Within PBEsol, LaCo2As2 [I4/mmm, no. 139] (+3% (001) biaxial strain, out-of-plane dimension fixed) is found to have a D(EF) of 0.504 states/eV per atom, a spin polarization near the Fermi level of 4.96 %, a largest single-site spin moment (m_max) of 0.858 Bohr magnetons and a half-trace of the in-plane stress tensor (compression negative) of 7.876 GPa.

SnGe [P63mc] was studied in PBEsol, where its D(EF) equals 0.026 states/eV per atom, its G_VRH equals 31.63 GPa, its Hill Young's modulus EH equals 79.15 GPa and its relative energy E_rel (reference: C2/m structure) equals -40.03 meV/atom.

Within LDA, VGeSi [I4mm] is found to have a D(EF) of 0.402 states/eV per atom and an average vF of 5.086 10⁵ m/s.

Within PBE, Mn6AuInC2 [P4/mmm, no. 123] (remark: doubtful) is found to have a D(EF) of 0.687 states/eV per atom and a spin polarization near the Fermi level of -57.08 %.